Calculated properties

With r2SCAN, we obtain for Sr₅ZrTi₄O₁₅ in Cmmm, no. 65 a valence-band separation E_v1 − E_v2 of 0.00 eV. Calculations on C6H2Cl3NO2 in P-1 with r2SCAN+rVV10 yield a valence-band separation E_v1 − E_v2 of 0.01 eV. Calculations on strontium stannate in P2₁/m, no. 11 with r2SCAN yield a valence-band separation E_v1 − E_v2 of 0.00 eV. With r2SCAN+rVV10, we obtain for Cs₃TbTm₂Se₆ in C2/m, no. 12 a valence-band separation E_v1 − E_v2 of 0.00 eV. With r2SCAN+rVV10, we obtain for Cs₂NaYI₆ in Fm-3m, no. 225 a valence-band separation E_v1 − E_v2 of 0.00 eV. With r2SCAN+rVV10, we obtain for C₇H₇NO₅ in P2₁/c, no. 14 a valence-band separation E_v1 − E_v2 of 0.00 eV. With r2SCAN+rVV10, we obtain for C₁₄H₁₀CdN₂O₅ in P2/c, no. 13 a valence-band separation E_v1 − E_v2 of 0.00 eV. Calculations on C6H15CdN9O3 in Cc with r2SCAN+rVV10 yield a valence-band separation E_v1 − E_v2 of 0.00 eV. With r2SCAN+rVV10, we obtain for calcium zirconium selenide in Pnma, no. 62 a valence-band separation E_v1 − E_v2 of 0.03 eV. Calculations on Li₃AgSe₂ in Ibam, no. 72 with r2SCAN yield a valence-band separation E_v1 − E_v2 of 0.18 eV. Calculations on C10H10CdCl4N2 in C2/c with r2SCAN+rVV10 yield a valence-band separation E_v1 − E_v2 of 0.00 eV. Calculations on LiPbYCl6 in P-31c with r2SCAN+rVV10 yield a valence-band separation E_v1 − E_v2 of 0.44 eV. Calculations on Ba₃La₄O₉ in R3, no. 146 with r2SCAN yield a valence-band separation E_v1 − E_v2 of 0.07 eV. With r2SCAN, we obtain for Ca₅Ga₂P₆ in Pbam, no. 55 a valence-band separation E_v1 − E_v2 of 0.00 eV. Calculations on LiCaBr₃ in P2₁/m, no. 11 with r2SCAN+rVV10 yield a valence-band separation E_v1 − E_v2 of 0.02 eV. With r2SCAN, we obtain for NaHoGeO4 in Pnma a valence-band separation E_v1 − E_v2 of 0.00 eV. With r2SCAN+rVV10, we obtain for Tl₃VSe₄ in I-43m, no. 217 a valence-band separation E_v1 − E_v2 of 0.00 eV. With r2SCAN, we obtain for ScNbCo₂Bi₂ in Pmn2₁, no. 31 a valence-band separation E_v1 − E_v2 of 0.13 eV. Calculations on Ag₆TaVSe₈ in P-4m2, no. 115 with r2SCAN+rVV10 yield a valence-band separation E_v1 − E_v2 of 0.00 eV. Calculations on GdFeO3-type BiRhO₃ with r2SCAN yield a valence-band separation E_v1 − E_v2 of 0.00 eV. With r2SCAN+rVV10, we obtain for K3Sc3HfSe8 in R-3m a valence-band separation E_v1 − E_v2 of 0.00 eV. Calculations on K₄BaH₆ in Cmcm, no. 63 with r2SCAN yield a valence-band separation E_v1 − E_v2 of 0.00 eV. With r2SCAN, we obtain for AgNb(PO₄)₂ in C2/m, no. 12 a valence-band separation E_v1 − E_v2 of 0.44 eV. With r2SCAN, we obtain for KMg₂Cl₅ in Cmcm, no. 63 a valence-band separation E_v1 − E_v2 of 0.26 eV.